ordered PtS0.5Se1.5 (Pm, monoclinic), 2D sheet, 1L by r²SCAN+rVV10 => energy of cleavage 0.36 J/m²
AlPS4 (C2/m, monoclinic), 2D sheet, thickness of 2 layers by HSE06+D3 => energy of cleavage 0.22 J/m²
TiHf2S2Se4 (C2/m, monoclinic), 2D sheet, thickness of 2 layers by r²SCAN+D3(BJ) => energy of cleavage 0.38 J/m²
VTi3Te8 (R-3m, rhombohedral), 2D sheet, thickness of 2 layers by r²SCAN+D3(BJ) => energy of cleavage 0.41 J/m²
Pt3SeS5 (Cm, monoclinic), 2D sheet, 1L by rVV10 => energy of cleavage 0.48 J/m²
Hf3TiS6Se2 (Cm), sheet, 1 layer by rev-vdW-DF2 => energy of cleavage 0.32 J/m²
ZrSSe (P2/m, monoclinic), 2D sheet, thickness of 4 layers by rVV10 => energy of cleavage 0.40 J/m²
ordered AgBr0.5Cl1.5 (Pm, monoclinic), 2D sheet, 1L by r²SCAN+D4 => energy of cleavage 0.25 J/m²